Relaxed structures from a DFT study of interstitial O near the interface of orthorhombic Hf0.5Zr0.5O2(100) on amorphous SiO2

They can include metastable forms and reference structures, such as a clean host or a free molecule. Learned potentials proposed many of the starting structures, and made any amorphous part.

A periodic cell (Hf25O175Si37Zr25, charge -2), relaxed in r2SCAN:
262
Lattice="11.3069 0 0 0.0483 11.343 0 0 0 25.8547" pbc="T T T"
O 10.803 10.51 0.027
O 5.038 9.959 0.148
O 6.684 1.002 0.208
O 2.975 6.036 0.18
O 5.804 7.179 0.218
O 9.238 1.928 0.311
O 0.283 6.761 0.342
O 2.496 11.205 0.411
O 4.68 3.962 0.518
Zr 2.426 1.919 0.871
Zr 9.032 4.132 0.985
Hf 1.019 4.971 0.995
Hf 7.799 7.362 1.034
Zr 11.198 8.703 1.018
Hf 3.162 9.419 1.02
Zr 6.82 10.604 1.306
Hf 10.482 0.7 1.42
Zr 4.704 5.715 1.362
Hf 5.879 2.715 1.457
O 4.203 1.529 1.823
O 10.894 3.613 1.805
O 6.7 5.736 1.824
O 8.759 10.778 1.839
O 1.716 8.323 1.983
O 2.025 3.457 2.44
O 0.965 1.128 2.508
O 7.717 3.258 2.502
O 4.186 7.962 2.495
O 8.963 5.567 2.565
O 10.02 7.941 2.603
O 11.073 10.271 2.625
O 3.263 5.606 2.734
O 5.487 10.167 2.678
O 6.433 1.102 2.811
O 7.426 8.496 2.774
O 0.721 5.975 2.976
O 2.993 10.618 3.01
O 5.267 3.949 3.083
O 9.799 1.606 3.194
Zr 4.594 0.492 3.647
Zr 0.258 2.864 3.625
Zr 2.452 7.335 3.58
Zr 9.306 9.648 3.61
Zr 7.125 5.054 3.69
Hf 10.29 6.344 3.936
Hf 5.625 8.574 3.941
Hf 7.962 1.755 4.041
Hf 3.407 4.061 4.041
Hf 1.238 10.894 3.969
O 5.793 6.473 4.404
O 3.443 1.966 4.496
O 10.291 4.201 4.538
O 1.247 8.787 4.531
O 8.048 11.016 4.528
O 0.498 1.29 5.075
O 7.293 3.511 5.115
O 9.534 8.103 5.084
O 5.008 10.323 5.127
O 2.739 5.802 5.161
O 8.473 5.824 5.218
O 3.932 8.06 5.21
O 10.7 10.384 5.227
O 1.658 3.554 5.263
O 6.16 1.257 5.383
O 6.924 8.756 5.65
O 0.151 6.511 5.729
O 2.443 11.067 5.737
O 9.142 1.98 5.822
O 4.667 4.225 5.759
Zr 4.572 6.323 6.248
Zr 0.071 8.618 6.229
Zr 2.299 1.795 6.296
Zr 9.125 4.069 6.287
Zr 6.848 10.842 6.27
Hf 10.377 0.609 6.597
Hf 1.352 5.145 6.649
Hf 8.137 7.416 6.574
Hf 3.642 9.667 6.613
Hf 5.866 2.855 6.68
O 6.429 6.202 7.095
O 1.924 8.516 7.134
O 4.131 1.724 7.222
O 10.951 3.956 7.19
O 8.678 10.812 7.182
O 0.819 1.119 7.638
O 3.151 5.645 7.716
O 9.89 7.952 7.666
O 5.403 10.22 7.708
O 7.627 3.427 7.76
O 8.787 5.686 7.842
O 11.047 10.204 7.814
O 4.288 7.967 7.85
O 6.527 1.151 8.018
O 1.992 3.384 7.962
O 7.507 8.555 8.328
O 0.753 6.253 8.367
O 3.058 10.798 8.39
O 9.767 1.735 8.464
O 5.242 3.944 8.453
Zr 6.941 5.224 8.899
Zr 2.506 7.429 8.864
Zr 9.219 9.738 8.872
Zr 4.74 0.633 8.975
Zr 0.17 2.884 8.959
Hf 1.206 10.838 9.141
Hf 10.206 6.438 9.174
Hf 3.418 4.052 9.34
Hf 5.694 8.715 9.287
Hf 7.929 1.937 9.355
O 5.688 6.612 9.689
O 1.213 8.774 9.657
O 10.303 4.367 9.834
O 3.521 1.972 10.007
O 8.283 11.28 9.994
O 0.617 1.214 10.149
O 2.723 5.83 10.277
O 9.607 8.167 10.251
O 5.133 10.461 10.306
O 7.291 3.719 10.443
O 8.405 5.997 10.399
O 10.711 10.389 10.358
O 3.888 8.21 10.551
O 6.186 1.464 10.663
O 1.59 3.554 10.651
O 7.021 8.962 10.95
O 11.311 6.565 11.031
O 4.651 4.304 11.075
O 2.263 10.851 11.136
O 9.159 2.227 11.17
Zr 0.151 8.685 11.444
Zr 2.176 1.572 11.525
Zr 9.045 4.3 11.492
Zr 4.462 6.41 11.452
Hf 10.003 0.435 11.658
Zr 6.759 10.976 11.694
Hf 8.251 7.582 11.829
Hf 1.234 5.283 11.856
Hf 5.913 3.063 12.115
O 6.399 6.394 12.166
O 1.845 8.258 12.309
Hf 3.381 9.53 12.28
O 10.862 4.021 12.537
O 8.487 11.128 12.613
O 0.26 1.506 12.65
O 3.003 5.835 12.851
O 9.897 8.22 12.896
O 11.001 10.365 12.938
O 3.483 1.026 12.982
O 8.793 5.84 12.992
O 5.176 10.408 13.115
O 6.099 1.293 13.172
O 4.63 7.763 13.195
O 1.891 3.31 13.287
O 7.458 3.833 13.255
Si 0.276 2.903 13.433
O 7.305 8.32 13.538
O 4.543 3.458 13.603
Si 6.124 7.267 13.573
Si 4.799 0.526 13.795
O 0.79 5.89 13.79
Si 10.346 9.329 14.01
Si 7.832 5.184 14.143
O 2.726 9.901 14.164
Si 2.269 6.162 14.331
Si 3.164 3.551 14.39
O 6.517 6.059 14.633
O 0.312 8.778 14.83
O 11.046 2.744 14.906
O 9.218 9.666 15.128
O 2.884 4.925 15.192
O 2.531 7.481 15.205
Si 1.889 8.977 15.167
O 4.752 0.687 15.427
O 2.855 2.389 15.486
O 8.745 5.01 15.466
O 0.382 0.346 15.975
Si 11.083 1.816 16.225
Si 4.1 1.862 16.364
O 9.576 7.402 16.401
O 5.074 3.172 16.516
Si 9.245 8.984 16.611
O 9.537 1.602 16.655
Si 9.455 5.817 16.686
O 1.809 9.6 16.689
O 10.842 5.064 17.064
Si 0.573 10.543 17.141
O 0.562 2.681 17.347
O 7.517 3.123 17.315
O 7.817 9.141 17.422
O 10.473 9.732 17.386
Si 6.046 3.618 17.727
O 3.668 1.453 17.876
Si 8.709 2.223 17.892
Si 11.105 3.87 18.145
O 6.094 5.205 18.091
O 8.64 5.651 18.051
O 0.833 0.052 18.487
O 8.052 1.02 18.736
O 9.743 3.167 18.721
Si 7.096 8.929 18.892
O 5.57 2.797 19.034
Si 7.346 5.833 18.953
O 5.484 9.095 19.169
Si 4.253 1.907 19.339
O 7.308 7.392 19.319
O 0.672 4.394 19.372
O 1.255 6.969 19.679
O 7.83 9.975 19.882
Si 8.447 0.096 20.001
O 0.547 9.435 20.015
Si 0.326 11.019 19.963
O 4.678 0.583 20.127
O 10.076 11.325 20.058
O 7.52 4.982 20.303
O 3.318 2.744 20.374
Si 1.241 5.505 20.373
O 3.083 8.786 20.38
Si 1.539 8.312 20.549
Si 4.692 8.834 20.596
O 2.769 5.215 20.77
O 0.992 0.483 21.135
O 7.972 0.836 21.328
O 5.154 4.391 21.266
O 5.17 7.463 21.314
Si 3.612 4.001 21.4
Si 6.692 4.632 21.646
Si 4.649 0.212 21.713
O 0.381 5.558 21.744
O 5.068 9.992 21.665
O 1.041 8.054 22.068
O 7.303 3.268 22.23
O 3.224 0.43 22.374
O 5.702 1.138 22.52
Si 7.225 1.676 22.458
Si 1.647 0.693 22.601
O 6.76 5.891 22.662
Si 5.583 7.006 22.828
Si 0.562 6.723 22.877
O 3.272 3.791 22.959
O 1.358 2.2 23.105
O 4.34 6.279 23.575
O 10.502 6.757 23.714
O 6.018 8.305 23.683
O 1.146 10.996 23.688
O 8.017 1.415 23.834
O 1.805 6.468 23.854
Si 2.456 2.938 24.084
Si 3.183 6.778 24.614
O 3.335 1.867 24.876
O 3.775 8.247 25.063
Si 5.599 8.597 25.247
Si 7.845 1.886 25.349
Si 10.159 6.405 25.291
Si 1.064 10.924 25.322
O 1.809 3.687 25.412
O 10.638 4.77 25.562
O 1.475 9.263 25.575
O 7.307 3.373 25.716
O 8.575 5.82 25.683
O 0.611 1.213 25.808
O 9.559 7.923 25.845
O 7.213 9.059 25.841

A periodic cell (Hf25O175Si37Zr25, charge -2), relaxed in r2SCAN:
262
Lattice="11.3069 0 0 0.0483 11.343 0 0 0 25.8547" pbc="T T T"
O 5.553 7.135 0.022
O 2.934 5.941 0.148
O 10.642 10.568 0.068
O 6.716 0.978 0.222
O 7.372 8.908 0.202
O 9.257 1.92 0.281
O 2.32 10.938 0.347
O 0.275 6.682 0.393
O 4.815 4.005 0.457
Zr 2.355 1.762 0.842
Hf 1.09 4.918 0.937
Zr 11.294 8.71 0.906
Zr 9.081 4.068 0.956
Hf 3.476 9.464 1.13
Zr 4.716 5.772 1.286
Hf 10.469 0.701 1.431
Hf 5.864 2.688 1.413
Hf 8.199 7.359 1.351
Zr 6.833 10.596 1.357
O 4.191 1.487 1.777
O 10.914 3.606 1.804
O 1.833 8.42 1.863
O 8.737 10.865 1.913
O 6.646 6.09 1.985
O 2.022 3.41 2.435
O 0.939 1.1 2.506
O 7.667 3.269 2.464
O 4.218 7.884 2.529
O 9.84 7.909 2.518
O 5.254 10.118 2.476
O 8.937 5.535 2.586
O 11.051 10.224 2.63
O 3.233 5.587 2.67
O 6.424 1.02 2.821
O 7.414 8.727 2.884
O 0.715 6.055 2.98
O 5.269 3.964 3.05
O 2.959 10.673 3.051
O 9.784 1.655 3.207
Zr 2.408 7.329 3.508
Zr 4.556 0.505 3.649
Zr 0.26 2.859 3.627
Zr 9.288 9.692 3.639
Zr 7.073 5.06 3.683
Hf 5.612 8.57 3.94
Hf 7.946 1.767 4.04
Hf 3.399 4.08 4.005
Hf 10.293 6.321 3.963
Hf 1.199 10.878 3.969
O 3.452 1.984 4.482
O 10.316 4.235 4.54
O 5.799 6.51 4.484
O 1.21 8.758 4.497
O 8.081 11.062 4.575
O 0.492 1.284 5.07
O 7.29 3.508 5.111
O 2.733 5.813 5.133
O 9.546 8.09 5.053
O 5.043 10.318 5.057
O 8.448 5.82 5.219
O 3.91 8.082 5.214
O 1.661 3.556 5.255
O 10.697 10.381 5.252
O 6.146 1.266 5.387
O 4.669 4.239 5.739
O 0.134 6.504 5.744
O 6.928 8.777 5.67
O 2.453 11.071 5.727
O 9.147 2.001 5.818
Zr 4.558 6.339 6.245
Zr 0.064 8.61 6.236
Zr 2.293 1.798 6.289
Zr 9.114 4.074 6.292
Zr 6.848 10.858 6.283
Hf 10.364 0.62 6.607
Hf 1.354 5.142 6.643
Hf 8.118 7.417 6.57
Hf 3.637 9.668 6.595
Hf 5.853 2.869 6.674
O 6.418 6.218 7.117
O 1.919 8.534 7.126
O 4.122 1.733 7.213
O 10.946 3.961 7.187
O 8.672 10.832 7.199
O 0.813 1.125 7.63
O 3.137 5.65 7.712
O 9.873 7.959 7.653
O 5.384 10.23 7.68
O 7.618 3.433 7.758
O 8.779 5.688 7.844
O 11.039 10.207 7.823
O 4.276 7.975 7.853
O 6.519 1.155 8.02
O 1.986 3.388 7.957
O 7.499 8.569 8.332
O 5.231 3.951 8.449
O 0.745 6.265 8.36
O 3.05 10.804 8.387
O 9.761 1.744 8.465
Zr 6.932 5.23 8.902
Zr 2.498 7.435 8.866
Zr 9.213 9.744 8.879
Zr 4.728 0.639 8.969
Zr 0.165 2.891 8.959
Hf 1.203 10.84 9.141
Hf 10.2 6.438 9.172
Hf 3.41 4.057 9.341
Hf 5.688 8.718 9.283
Hf 7.92 1.942 9.36
O 5.681 6.621 9.696
O 1.207 8.778 9.657
O 10.295 4.372 9.831
O 3.517 1.978 10.005
O 8.281 11.288 10.002
O 0.619 1.218 10.141
O 9.6 8.168 10.246
O 2.718 5.838 10.275
O 5.143 10.469 10.285
O 7.284 3.721 10.444
O 8.397 5.999 10.403
O 10.706 10.394 10.364
O 1.586 3.562 10.647
O 3.881 8.218 10.557
O 6.18 1.47 10.668
O 11.305 6.567 11.027
O 7.014 8.965 10.953
O 4.642 4.308 11.075
O 2.263 10.853 11.141
O 9.155 2.231 11.172
Zr 0.139 8.686 11.444
Zr 2.173 1.573 11.525
Zr 9.037 4.304 11.497
Zr 4.455 6.417 11.455
Hf 9.99 0.437 11.664
Zr 6.747 10.98 11.697
Hf 8.238 7.582 11.831
Hf 1.23 5.291 11.856
Hf 5.905 3.066 12.12
O 6.39 6.395 12.171
O 1.829 8.255 12.313
Hf 3.363 9.526 12.298
O 10.862 4.026 12.527
O 0.258 1.509 12.64
O 8.474 11.133 12.618
O 2.997 5.842 12.854
O 9.888 8.216 12.89
O 10.986 10.364 12.944
O 3.473 1.035 12.989
O 8.785 5.84 13.003
O 5.16 10.414 13.114
O 6.088 1.296 13.178
O 4.621 7.766 13.201
O 1.893 3.312 13.284
O 7.451 3.834 13.255
Si 0.277 2.907 13.423
O 7.295 8.321 13.539
O 4.543 3.466 13.609
Si 6.115 7.268 13.579
Si 4.788 0.531 13.804
O 0.783 5.89 13.79
Si 10.333 9.321 14.011
Si 7.821 5.181 14.153
O 2.707 9.899 14.177
Si 2.261 6.164 14.335
Si 3.162 3.553 14.394
O 6.506 6.06 14.638
O 0.295 8.767 14.834
O 11.045 2.749 14.891
O 9.195 9.642 15.12
O 2.878 4.928 15.193
O 2.518 7.482 15.214
Si 1.869 8.975 15.183
O 4.739 0.687 15.436
O 2.858 2.397 15.494
O 8.719 4.993 15.484
O 0.363 0.334 15.946
Si 11.091 1.815 16.206
Si 4.091 1.859 16.385
O 9.523 7.379 16.43
O 9.544 1.614 16.63
O 5.082 3.152 16.561
Si 9.209 8.968 16.607
Si 9.43 5.79 16.713
O 1.776 9.602 16.702
O 10.832 5.053 17.062
Si 0.525 10.541 17.128
O 0.582 2.681 17.317
O 7.525 3.074 17.37
O 7.782 9.158 17.404
O 10.438 9.715 17.378
Si 6.055 3.56 17.788
O 3.633 1.448 17.891
Si 8.746 2.19 17.905
Si 11.129 3.858 18.137
O 8.637 5.584 18.086
O 6.099 5.138 18.182
O 0.721 0.084 18.461
O 8.153 0.948 18.731
O 9.784 3.134 18.731
Si 7.09 8.919 18.883
Si 7.356 5.806 19.005
O 5.58 2.697 19.069
O 5.484 9.088 19.174
O 0.712 4.388 19.348
O 7.319 7.38 19.273
Si 4.222 1.866 19.367
O 1.293 6.957 19.692
O 7.835 9.937 19.889
Si 8.466 0.048 20.034
O 0.671 9.47 20.021
Si 0.338 11.031 19.972
O 4.581 0.516 20.143
O 10.083 11.229 20.211
O 3.326 2.729 20.415
O 7.549 5.048 20.408
Si 1.231 5.491 20.388
O 3.135 8.717 20.446
Si 1.578 8.289 20.582
Si 4.74 8.811 20.621
O 2.728 5.177 20.875
O 1.044 0.602 21.039
O 5.155 4.414 21.196
O 7.906 0.832 21.301
O 5.293 7.464 21.322
Si 3.637 3.984 21.439
Si 4.608 0.169 21.736
Si 6.661 4.637 21.698
O 0.308 5.556 21.711
O 5.107 9.972 21.693
O 1.025 8.023 22.077
O 7.257 3.252 22.254
O 3.183 0.323 22.419
Si 1.624 0.738 22.544
O 5.646 1.141 22.512
Si 7.177 1.659 22.451
O 6.642 5.819 22.802
Si 0.512 6.694 22.875
Si 5.562 7.04 22.878
O 3.451 3.752 23.032
O 1.46 2.263 23.053
O 4.182 6.557 23.548
O 0.939 11.111 23.571
O 10.437 6.692 23.691
O 6.174 8.32 23.677
O 7.986 1.364 23.816
O 1.705 6.38 23.889
Si 2.56 2.89 24.097
Si 3.03 6.895 24.677
O 3.35 1.748 24.898
O 0.969 9.148 25.131
Si 0.878 10.826 25.185
Si 7.858 1.861 25.326
Si 10.188 6.356 25.281
O 3.34 8.352 25.268
Si 5.955 8.553 25.264
O 1.867 3.58 25.435
O 10.662 4.705 25.501
O 7.338 3.353 25.681
O 0.588 1.164 25.773
O 8.618 5.818 25.815
O 9.638 7.896 25.797
O 5.225 9.915 25.799

A periodic cell (Hf25O175Si37Zr25), relaxed in r2SCAN:
262
Lattice="11.3069 0 0 0.0483 11.343 0 0 0 25.8547" pbc="T T T"
O 2.811 6.056 0.061
O 11.199 10.276 0.089
O 6.743 1.086 0.161
O 0.364 6.778 0.231
O 4.679 7.796 0.219
O 9.326 1.904 0.285
O 7.144 8.802 0.264
O 4.863 4.19 0.423
O 2.53 11.081 0.568
Zr 2.415 1.869 0.944
Zr 9.099 4.131 0.95
Hf 1.067 4.975 0.951
Zr 0.061 8.577 1.154
Zr 4.595 5.945 1.256
Hf 3.595 9.491 1.334
Zr 6.861 10.721 1.27
Hf 10.53 0.603 1.383
Hf 5.89 2.819 1.354
Hf 8.23 7.421 1.379
O 8.816 10.734 1.701
O 4.262 1.627 1.815
O 10.911 3.7 1.829
O 6.546 6.255 1.829
O 1.911 8.472 1.974
O 7.681 3.344 2.419
O 0.955 1.108 2.484
O 2.014 3.442 2.46
O 9.936 7.94 2.529
O 5.362 10.122 2.455
O 3.192 5.614 2.621
O 8.868 5.641 2.575
O 6.516 1.044 2.738
O 4.201 7.933 2.744
O 11.069 10.242 2.687
O 0.693 6.154 2.905
O 5.293 4.028 3.031
O 7.51 8.684 2.976
O 9.799 1.62 3.096
O 3.062 10.708 3.096
Zr 0.258 2.861 3.625
Zr 7.048 5.134 3.644
Zr 4.665 0.571 3.671
Zr 2.437 7.344 3.673
Zr 9.3 9.714 3.699
Hf 7.986 1.831 4.007
Hf 3.429 4.095 4.005
Hf 10.304 6.327 4.001
Hf 5.698 8.603 4.01
Hf 1.256 10.909 4.006
O 3.498 2.009 4.467
O 10.329 4.261 4.505
O 5.845 6.546 4.492
O 1.269 8.82 4.53
O 8.103 11.111 4.519
O 0.513 1.3 5.05
O 9.59 8.113 5.05
O 7.313 3.578 5.056
O 2.775 5.812 5.121
O 5.083 10.356 5.059
O 1.682 3.571 5.241
O 8.481 5.852 5.222
O 6.177 1.316 5.321
O 3.961 8.09 5.305
O 10.734 10.403 5.274
O 4.693 4.263 5.721
O 0.21 6.538 5.698
O 6.985 8.829 5.703
O 2.483 11.103 5.74
O 9.176 2.028 5.763
Zr 2.318 1.823 6.305
Zr 9.115 4.104 6.3
Zr 4.591 6.35 6.309
Zr 0.09 8.649 6.282
Zr 6.872 10.915 6.301
Hf 10.378 0.649 6.623
Hf 8.146 7.436 6.602
Hf 3.665 9.698 6.633
Hf 5.87 2.901 6.668
Hf 1.37 5.146 6.664
O 6.449 6.246 7.12
O 1.939 8.576 7.148
O 4.156 1.751 7.194
O 10.961 3.985 7.165
O 8.697 10.843 7.178
O 0.837 1.144 7.612
O 7.636 3.451 7.728
O 3.152 5.672 7.705
O 9.908 7.966 7.65
O 5.427 10.249 7.678
O 11.05 10.231 7.837
O 8.798 5.704 7.853
O 4.292 7.997 7.89
O 6.551 1.174 7.978
O 2.006 3.406 7.952
O 0.759 6.278 8.348
O 7.531 8.569 8.347
O 9.777 1.766 8.434
O 5.248 3.973 8.427
O 3.082 10.834 8.395
Zr 6.956 5.24 8.93
Zr 2.517 7.45 8.899
Zr 9.231 9.753 8.902
Zr 4.767 0.659 8.978
Zr 0.19 2.901 8.966
Hf 10.223 6.442 9.197
Hf 1.232 10.839 9.155
Hf 5.716 8.723 9.307
Hf 7.946 1.948 9.362
Hf 3.434 4.059 9.366
O 5.704 6.625 9.696
O 1.213 8.781 9.662
O 10.317 4.375 9.831
O 3.546 1.987 10.003
O 8.296 11.294 9.982
O 0.652 1.229 10.115
O 2.734 5.842 10.275
O 9.619 8.175 10.251
O 5.166 10.481 10.276
O 7.311 3.721 10.424
O 8.421 6 10.417
O 10.726 10.402 10.378
O 6.2 1.476 10.638
O 1.613 3.562 10.647
O 3.903 8.226 10.565
O 11.323 6.566 11.034
O 7.035 8.969 10.961
O 4.673 4.318 11.062
O 2.263 10.845 11.137
O 9.174 2.224 11.157
Zr 2.194 1.563 11.531
Zr 9.052 4.301 11.512
Zr 4.464 6.427 11.47
Zr 0.154 8.69 11.469
Hf 10.003 0.427 11.684
Zr 6.757 10.979 11.699
Hf 1.24 5.282 11.873
Hf 8.254 7.582 11.857
Hf 5.912 3.062 12.121
O 6.4 6.407 12.17
O 1.851 8.244 12.307
Hf 3.372 9.533 12.331
O 10.874 4.006 12.532
O 0.284 1.49 12.607
O 8.481 11.126 12.616
O 3.018 5.816 12.858
O 9.907 8.207 12.905
O 3.484 0.973 12.982
O 8.79 5.829 13.015
O 10.993 10.353 12.969
O 5.197 10.393 13.116
O 6.097 1.284 13.15
O 7.453 3.83 13.241
O 4.627 7.768 13.205
O 1.894 3.277 13.296
Si 0.28 2.873 13.421
O 4.531 3.421 13.583
Si 6.121 7.268 13.589
O 7.309 8.314 13.553
Si 4.814 0.509 13.803
O 0.805 5.863 13.799
Si 10.356 9.301 14.044
Si 7.815 5.173 14.161
O 2.724 9.873 14.198
Si 2.286 6.125 14.348
Si 3.167 3.507 14.405
O 6.494 6.046 14.632
O 0.326 8.725 14.834
O 10.995 2.637 14.856
O 2.894 4.883 15.199
O 2.556 7.444 15.213
Si 1.896 8.929 15.199
O 9.225 9.62 15.157
O 4.783 0.671 15.428
O 2.87 2.339 15.491
O 8.691 4.974 15.499
O 0.356 0.236 15.979
Si 11.043 1.706 16.177
Si 4.118 1.831 16.381
O 9.532 7.344 16.431
O 5.067 3.159 16.532
O 9.496 1.514 16.601
Si 9.23 8.932 16.642
Si 9.429 5.759 16.721
O 1.813 9.528 16.723
O 10.823 4.983 17.016
Si 0.568 10.46 17.171
O 0.548 2.576 17.266
O 7.511 3.069 17.303
O 7.805 9.129 17.444
O 10.474 9.646 17.422
Si 6.057 3.595 17.735
O 3.703 1.4 17.892
Si 8.697 2.146 17.852
Si 11.106 3.767 18.066
O 6.128 5.175 18.113
O 8.675 5.579 18.124
O 0.889 11.291 18.527
O 8.057 0.938 18.696
O 9.755 3.072 18.673
Si 7.079 8.901 18.908
O 5.583 2.784 19.049
Si 7.361 5.804 19
O 0.742 4.259 19.249
O 5.46 9.038 19.178
O 7.325 7.37 19.325
Si 4.288 1.867 19.351
O 1.258 6.857 19.613
O 7.774 9.954 19.922
Si 8.444 0.053 19.987
Si 0.318 10.915 19.997
O 4.775 0.562 20.145
O 0.54 9.335 20.111
O 10.067 11.221 20.065
Si 1.139 5.388 20.297
O 3.318 2.679 20.379
O 7.48 5.012 20.396
O 3.066 8.663 20.39
Si 1.53 8.164 20.543
Si 4.669 8.771 20.595
O 2.582 5.091 20.939
O 0.967 0.404 21.174
O 5.065 4.428 21.215
O 8.01 0.879 21.281
O 5.193 7.432 21.345
Si 3.563 3.922 21.428
O 0.061 5.439 21.517
Si 4.698 0.16 21.717
Si 6.59 4.61 21.68
O 5.016 9.922 21.683
O 1.05 7.78 22.046
O 3.273 0.479 22.337
O 7.175 3.233 22.261
Si 7.246 1.64 22.446
Si 1.698 0.646 22.583
O 5.778 0.988 22.588
Si 0.385 6.463 22.736
O 6.585 5.792 22.798
Si 5.472 6.971 22.872
O 3.381 3.648 23.018
O 1.385 2.127 23.163
O 4.116 6.424 23.565
O 10.382 6.698 23.642
O 1.561 5.878 23.687
O 1.324 10.898 23.699
O 8.117 1.413 23.795
O 6.021 8.201 23.791
Si 2.504 2.847 24.128
O 2.545 8.33 24.282
Si 2.765 6.677 24.423
O 3.352 1.774 24.969
Si 10.174 6.443 25.247
Si 7.944 1.92 25.293
Si 5.737 8.73 25.278
Si 1.294 10.914 25.31
O 2.072 9.048 25.446
O 1.852 3.591 25.484
O 10.665 4.798 25.534
O 7.434 3.421 25.636
O 5.157 10.188 25.687
O 0.669 1.126 25.768
O 8.624 5.907 25.808
O 9.685 7.991 25.832
